{"compound": "the aqueous cleavage of the Ge-Si bond of Ge(OH)2-Si on an edge of a ten-atom cage cut from silicon and capped with H, as on a (100) face, with Si elsewhere (a cluster model of SiGe) by HF", "system": "3 further explicit waters, etchant at 1 mol/L, associative path", "method": "ωB97M-V/C-PCM//B3LYP-D4", "remark": "this method missed its lab check; the change with temperature is unreliable; ωB97M-V's barriers for Ge and SiGe are far above those from measured etch rates", "log10(k_Eyring/s⁻¹) per bond at 80 °C with 1 mol/L etchant": -8.6}
{"compound": "Si–O bond cleavage in SiF₃-OAl(OH)₂(H₂O) (aluminum silicate cluster model) by HF with H₃O⁺ in aqueous solution", "system": "associative mechanism, 3 additional explicit waters, preformed etchant complex at 1 mol/L", "method": "ωB97M-V/C-PCM//B3LYP-D4", "remark": "this method missed its lab check; the change with temperature is unreliable; the metal has fewer neighbors than in many solids, so may react far more easily than its film; the metal may hold too few waters; forms with a further bridge, which can be much lower, were left out", "common logarithm of the transition-state theory (TST) rate per bond per second with 1 molar pre-associated etchant at 80 °C": 6.4}
{"compound": "aqueous oxidation of the Si-Si bond of SiH2(NH2)-SiH3 (a cluster model of silicon-rich nitride) by H2O2", "system": "multistep oxidation in 1 M etchant with 3 extra explicit solvent waters", "method": "ωB97M-V/C-PCM//B3LYP-D4", "remark": "this method missed its lab check; the change with temperature is unreliable; probably overstates the barrier, as another protonated group would leave first; probably too high, as this functional overestimates saddles with a long O-O bond", "log10(k_Eyring/s⁻¹) per bond at 80 °C with 1 mol/L etchant": 2.1}
{"compound": "the aqueous cleavage of the Ge-Si bond of GeH(OH)2-SiH3 (a cluster model of SiGe) by water (helped by NH3)", "system": "3 further explicit waters, etchant at 1 mol/L, associative path", "method": "r²SCAN-D4/SMD//B3LYP-D4", "remark": "this method missed its lab check; the change with temperature is unreliable; ωB97M-V's barriers for Ge and SiGe are far above those from measured etch rates", "log10(k_Eyring/s⁻¹) per bond at 80 °C with 1 mol/L etchant": -5.5}
{"compound": "aqueous cleavage of the Si-Si bond of Si(OSiH3)(SiH3)(OH)-SiH3 (a cluster model of silicon with oxygen) by F⁻", "system": "extra explicit waters: 3, etchant: 1 M, mechanism: associative", "method": "PBE0-D3(BJ)/SMD//B3LYP-D4", "remark": "this method missed its lab check; the change with temperature is unreliable", "log10(k_Eyring/s⁻¹) per bond at 80 °C with 1 mol/L etchant": 4.0}
{"compound": "the aqueous cleavage of the Si-Si bond of SiH(OH)-Si on an edge of a ten-atom cage cut from silicon and capped with H, as on a (100) face (a cluster model of silicon) by water (helped by NH3)", "system": "3 further explicit waters, etchant at 1 mol/L, direct path with no adduct", "method": "r²SCAN-D4/SMD//B3LYP-D4", "remark": "this method missed its lab check; the change with temperature is unreliable", "log10(k_Eyring/s⁻¹) per bond at 80 °C with 1 mol/L etchant": 5.9}
{"compound": "the aqueous oxidation of the Si-Si bond of SiF3-SiH2BH3⁻ (a cluster model of boron-doped silicon) by H2O2", "system": "3 further explicit waters, etchant at 1 mol/L, multistep oxidation", "method": "DLPNO-CCSD(T)/CBS//B3LYP-D4 plus ωB97M-V/SMD solvation", "remark": "this method missed its lab check; the change with temperature is unreliable", "log10(k_Eyring/s⁻¹) per bond at 80 °C with 1 mol/L etchant": -2.5}
{"compound": "aqueous-phase scission of the germanium–oxygen bond in Ge(OH)₃-OGe(OH)₃ (a molecular model for GeO₂) by the HF₂⁻ ion", "system": "extra explicit waters: 6, etchant: 1 M, mechanism: associative", "method": "LC-ωPBE-D3(BJ)/SMD//B3LYP-D4", "remark": "this method missed its lab check; the change with temperature is unreliable", "log10(k_Eyring/s⁻¹) per bond at 80 °C with 1 mol/L etchant": 8.0}
{"compound": "attack by H₂O₂, with retention of its O–O bond, that ruptures the Sn–O bond of a SnF₃-OSn(OH)₃ cluster representing SnO₂ in aqueous medium", "system": "plus 3 explicit H2O, etchant conc. 1 M, route beginning with attachment of the incoming group to the metal", "method": "PBE0-D3(BJ)/SMD//B3LYP-D4", "remark": "this method missed its lab check; the change with temperature is unreliable; the metal has fewer neighbors than in many solids, so may react far more easily than its film; the metal may hold too few waters; ωB97M-V's barriers on metals are below measured ones; forms with a further bridge, which can be much lower, were left out", "log10(k_Eyring/s⁻¹) per bond at 80 °C with 1 mol/L etchant": 4.7}
{"compound": "the aqueous cleavage of the Ge-O bond of Ge(GeH3)3-OH (a cluster model of germanium) by acid hydrolysis with H3O⁺", "system": "3 further explicit waters, etchant at 1 mol/L, associative path", "method": "LC-ωPBE-D3(BJ)/SMD//B3LYP-D4", "remark": "this method missed its lab check; the change with temperature is unreliable; the vibrations don't confirm a saddle", "log10(k_Eyring/s⁻¹) per bond at 80 °C with 1 mol/L etchant": 6.6, "log10(k_Eyring/s⁻¹) per bond at 160 °C with 1 mol/L etchant": 6.0}
{"compound": "HF₂⁻ etching of the Si–As bond of SiF₃–AsH₂ in water, a cluster representation of arsenic-doped silicon", "system": "extra explicit waters: 3, etchant: 1 M, mechanism: associative", "method": "ωB97M-V/C-PCM//B3LYP-D4", "remark": "this method missed its lab check; the change with temperature is unreliable; rough, as its top isn't a saddle", "log10(k_Eyring/s⁻¹) per bond at 80 °C with 1 mol/L etchant": 5.6}
{"compound": "the aqueous cleavage of the Ge-O bond of Ge(OH)3-OH by F⁻", "system": "3 further explicit waters, etchant at 1 mol/L, associative path", "method": "PBE0-D3(BJ)/SMD//B3LYP-D4", "remark": "this method missed its lab check; the change with temperature is unreliable", "log10(k_Eyring/s⁻¹) per bond at 80 °C with 1 mol/L etchant": 1.4}
{"compound": "aqueous reaction of water with the InP model cluster In(OH)₂(H₂O)-PH₂ that breaks the In–P bond", "system": "hydrolysis in pure water, 3 additional explicit water molecules", "method": "DLPNO-CCSD(T)/CBS//B3LYP-D4 plus ωB97M-V/SMD solvation", "remark": "this method missed its lab check; the change with temperature is unreliable; the metal has fewer neighbors than in many solids, so may react far more easily than its film; the metal may hold too few waters; ωB97M-V's barriers on metals are below measured ones", "decadic logarithm of the Eyring–Polanyi rate per bond in s⁻¹ at 80 °C in neat water": -2.5, "decadic logarithm of the Eyring–Polanyi rate per bond in s⁻¹ at 160 °C in neat water": -1.4}
{"compound": "Si-H bond oxidation by HO₂⁻ in water (Si cluster model Si(SiH₃)₃-H)", "system": "6 additional explicit water molecules, 1 M etchant, single-step oxidation", "method": "LC-ωPBE-D3(BJ)/SMD//B3LYP-D4", "remark": "this method missed its lab check; the change with temperature is unreliable", "log10(k_Eyring/s⁻¹) per bond at 80 °C with 1 mol/L etchant": -8.0}
{"compound": "SiF-Si bond at a vertex of a ten-atom silicon cage with H caps, as on Si(111), under oxidation by HO₂⁻ in water", "system": "multistep oxidation in 1 M etchant with 3 extra explicit solvent waters", "method": "ωB97M-V/C-PCM//B3LYP-D4", "remark": "this method missed its lab check; the change with temperature is unreliable", "log10(k_Eyring/s⁻¹) per bond at 80 °C with 1 mol/L etchant": 4.5}
{"compound": "SiH₂(GeH₃)-OH + OH⁻ Si-O bond-cleavage step in water, on a cluster model of SiGe", "system": "extra explicit waters: 3, etchant: 1 M, mechanism: associative", "method": "ωB97M-V/C-PCM//B3LYP-D4", "remark": "this method missed its lab check; the change with temperature is unreliable", "log10(k_Eyring/s⁻¹) per bond at 80 °C with 1 mol/L etchant": 5.0}